Computed values

Formula  Symmetry  Case  Method  Remark  Result
orthorhombic PdO2F  C222_1, #20  -  r2SCAN  -  average DOS within approximately ±0.2 eV of the Fermi level 0.460 states/eV per atom
NiAl2Cu3  Pmmm  -  PBEsol  -  Debye temperature Θ_D from the average sound velocity 425.5 K
triclinic C18H12Br4  P-1, #2  at 6 gigapascals  rVV10  -  minimum optical phonon frequency ω_min at the Γ point (imaginary modes negative) 58.85 cm-1
tetragonal ZrCrGe  I4/mmm, #139  -  PBEsol  not the ground state; doubtful  E_f -0.53 eV atom⁻¹
monoclinic BaCa2Ag3O6  C2/m, #12  in the BaSr2Ag3O6 lattice  optB88-vdW  -  average DOS within approximately ±0.4 eV of the Fermi level 0.183 states/eV per atom
rhombohedral La2VNiO6  R-3, #148  -  HSE06  not the ground state  computed band gap 2.76 eV
tetragonal CsTlRuBr6  I-4m2, #119  -  PBEsol  -  average DOS within approximately ±0.4 eV of the Fermi level 0.476 states/eV per atom; spin polarization P close to the Fermi level -75.55 %; maximum spin magnetic moment on a single atom 1.344 μ_B
Hf2VW3  P4/mmm  on the lattice of Ta2VW3  r2SCAN+SOC  -  average DOS within approximately ±0.2 eV of the Fermi level 1.231 states/eV per atom